Formula & Case & Method & Remark & Energy change on replacing one ruthenium atom with boron drawn from gaseous BH₃ less 3/2 H₂, the removed atom going to solid ruthenium [eV] & Segregation energy E_seg with respect to the same type of site at a depth of 4.2 Å (negative if this site is favoured) [eV] \\
\hline
B in place of one Ru atom 0.2 Å below the Ru/Si-terminated CsCl-type RuSi(110) surface & B relaxes off the site & r2SCAN+rVV10 on rescaled rev-vdW-DF2 geometries & the same calculation in rev-vdW-DF2 missed its lab check on pure metals & 1.49 & -1.77 \\